{"compound": "monoclinic HfZrSi₄", "space_group": "C2/m", "method": "DFT (r2SCAN)", "density of states within about 0.4 eV of the Fermi level [states/eV per atom]": 0.270}
{"compound": "monoclinic Zr₂SbSi₃", "space_group": "C2/m", "system": "keeping the Zr₂GeSi₃ lattice", "method": "WC", "density of states within about 0.4 eV of the Fermi level [states/eV per atom]": 0.410}
{"compound": "CoPt3Si8", "space_group": "Cmmm", "system": "+3% uniaxial strain along [001]", "method": "TPSS", "density of states within about 0.4 eV of the Fermi level [states/eV per atom]": 0.203}
{"compound": "trigonal Al₃B₅Sb₈", "space_group": "P3m1", "method": "r²SCAN+D3(BJ)", "density of states within about 0.4 eV of the Fermi level [states/eV per atom]": 0.345}
{"compound": "rhombohedral TiCrCAs", "space_group": "R3m", "method": "PW91", "density of states within about 0.4 eV of the Fermi level [states/eV per atom]": 0.807}
{"compound": "hexagonal Cu₉CeMg₂", "space_group": "P6₃/mmc", "system": "biaxially strained by -3% in the (11-20) plane, cell otherwise fixed", "method": "DFT (r2SCAN)", "density of states within about 0.4 eV of the Fermi level [states/eV per atom]": 0.703}
{"compound": "rhombohedral Ti₃Zr₂Hf₂N₇", "space_group": "R3m", "system": "ε_biax = +1.5% in the (0001) plane", "method": "DFT-PBEsol", "density of states within about 0.4 eV of the Fermi level [states/eV per atom]": 0.344}
{"compound": "PdSe2", "space_group": "Pa-3", "system": "-1.6% uniaxial strain along [110]", "method": "DFT-PBE", "density of states within about 0.4 eV of the Fermi level [states/eV per atom]": 0.579}
{"compound": "Co3Zn2", "space_group": "R-3m", "system": "no spin", "method": "DFT-PBEsol", "density of states within about 0.4 eV of the Fermi level [states/eV per atom]": 1.560}
{"compound": "monoclinic Ni₂IrGeSi₂", "space_group": "Pm", "method": "vdW-DF-cx", "density of states within about 0.4 eV of the Fermi level [states/eV per atom]": 0.218}
{"compound": "Sr3CdFe2O6", "space_group": "C2/m", "system": "-0.8% biaxial strain in the (100) plane", "method": "PW91", "density of states within about 0.4 eV of the Fermi level [states/eV per atom]": 0.300, "spin polarisation near the Fermi level [%]": -54.38, "largest spin moment on one atom [μB]": 3.067, "energy relative to the unstrained cell [meV/atom]": 1.365, "mean in-plane stress, positive in tension [GPa]": -1.864}
{"compound": "trigonal Al₂V₃Ti₃C₄", "space_group": "P3m1", "method": "DFT-PBE", "density of states within about 0.4 eV of the Fermi level [states/eV per atom]": 0.456}
{"compound": "orthorhombic Ni₃Fe₃O₈", "space_group": "Imm2", "system": "uniaxially strained by +1.6% along [001], zero transverse strain", "method": "DFT (LDA)", "remark": "doubtful", "density of states within about 0.4 eV of the Fermi level [states/eV per atom]": 0.687, "spin polarisation near the Fermi level [%]": -69.12, "largest spin moment on one atom [μB]": 3.305}
{"compound": "Zr4Nb2CN5", "space_group": "P-3m1", "method": "PW91", "density of states within about 0.4 eV of the Fermi level [states/eV per atom]": 0.281}
{"compound": "monoclinic Nb₄TaZrN₆", "space_group": "C2/m", "system": "biaxially strained by +2% in the (100) plane, cell otherwise fixed", "method": "vdW-DF2", "density of states within about 0.4 eV of the Fermi level [states/eV per atom]": 0.325}
{"compound": "Co9PtNi2", "space_group": "P4/mmm", "method": "r²SCAN+rVV10", "density of states within about 0.4 eV of the Fermi level [states/eV per atom]": 0.857, "spin polarisation near the Fermi level [%]": -67.62, "largest spin moment on one atom [μB]": 1.976}
{"compound": "tetragonal PtZrSn₃S₇", "space_group": "I4mm", "method": "PW91", "density of states within about 0.4 eV of the Fermi level [states/eV per atom]": 0.227}
{"compound": "monoclinic Mo₂WNbS₈", "space_group": "Cm", "system": "4.5 GPa", "method": "PBE+D3(BJ)", "remark": "doubtful", "density of states within about 0.4 eV of the Fermi level [states/eV per atom]": 0.236}
{"compound": "monoclinic Nb₃HfO₈", "space_group": "Cm", "method": "revPBE", "remark": "doubtful", "density of states within about 0.4 eV of the Fermi level [states/eV per atom]": 0.392}
{"compound": "hexagonal V₂Ti₃Si₃", "space_group": "P6₃/mcm", "method": "DFT-PBE", "density of states within about 0.4 eV of the Fermi level [states/eV per atom]": 0.701}
{"compound": "hexagonal Au₁₀SrBa", "space_group": "P6/mmm", "system": "uniaxially strained by +1.6% along [0001], zero transverse strain", "method": "DFT-PBEsol", "density of states within about 0.4 eV of the Fermi level [states/eV per atom]": 0.357}
{"compound": "trigonal Cr₅Te₈", "space_group": "P-3m1", "system": "1 GPa", "method": "DFT (LDA)", "density of states within about 0.4 eV of the Fermi level [states/eV per atom]": 0.463, "spin polarisation near the Fermi level [%]": 57.88, "largest spin moment on one atom [μB]": 3.233}
{"compound": "monoclinic VHfO₄", "space_group": "P2₁", "method": "DFT-PBEsol", "density of states within about 0.4 eV of the Fermi level [states/eV per atom]": 0.412, "spin polarisation near the Fermi level [%]": 96.76, "largest spin moment on one atom [μB]": 0.985}
{"compound": "orthorhombic SnWSe₄", "space_group": "Pmn2₁", "system": "1 GPa", "method": "DFT (r2SCAN)", "density of states within about 0.4 eV of the Fermi level [states/eV per atom]": 0.373}